Computed values

formula & symmetry & case & method & remark & result \\
\hline
monoclinic HfO2 & P21/c & Ni on Hf's site, net spin 2 μB at charge 0 and 1 μB at charge -1 & DD-r²SCAN + one-dimensional multiphonon theory with HSE06 coupling & the spin is unsure; a lower electronic state was found; the carrier changes its orbital on the way; the host also self-traps holes; from an extrapolated curve; near or past the s-wave limit, so it only shows fast capture; such values missed their lab check badly, and real capture can be far faster & direct non-radiative multiphonon capture cross-section for holes at 300 K, defect initially in charge state -1 3.9e-13 cm² \\
4H-silicon carbide & - & silicon divacancy (v(Si)–v(Si)), Si_h–Si_k site pair, M(q = -2) = 6 μ_B, M(q = -3) = 5 μ_B, metastable state for q = -2 and for q = -3 & HSE06 + one-dimensional multiphonon theory & the same atoms are lower as another defect; the pair isn't bound at some charges; from an extrapolated curve; such values missed their lab check badly, and real capture can be far faster & electron-capture cross section of the -2 charge state at 300 K, direct multiphonon process 1.4e-19 cm²; electron-capture cross section of the -2 charge state at 150 K, direct multiphonon process 1.2e-20 cm²; electron-capture cross section of the -2 charge state at 450 K, direct multiphonon process 4.4e-19 cm²; electron trapping coefficient at 300 K via direct multiphonon emission, trap charge state -2 prior to capture 2.8e-12 cm³/s; thermal activation energy of σn near 300 K, electron capture at q = -2 0.08 eV \\